Simulation summary

| Formula | Method | Remark | Result |
|---|---|---|---|
| CH2C(C)C(CH2)CH2 + O → CH2C(C)C(CH)CH2 + OH reaction with all species adsorbed on Ru(10-15) | harmonic transition-state theory on rev-vdW-DF2 | this method missed its lab check on barriers | log10 of the forward rate constant in s⁻¹ (200 °C, per site at unit coverages) -3.8; log10 of the forward rate constant in s⁻¹ (300 °C, per site at unit coverages) -0.9; log10 of the forward rate constant in s⁻¹ (400 °C, per site at unit coverages) 1.2; log10 of the backward rate constant in s⁻¹ (300 °C, per site at unit coverages) 0.0 |
| the reaction C2H6* → C2H5* + H* on Mo(111) | harmonic transition-state theory on optB88-vdW//rev-vdW-DF2 | the same calculation in rev-vdW-DF2 missed its lab check on barriers | log10 of the forward rate constant in s⁻¹ (200 °C) 6.9; log10 of the forward rate constant in s⁻¹ (300 °C) 7.8; log10 of the forward rate constant in s⁻¹ (400 °C) 8.4; log10 of the backward rate constant in s⁻¹ (300 °C, per site at unit coverages) 4.7; log10 of the reaction probability per collision from the gas (300 °C) -4.0 |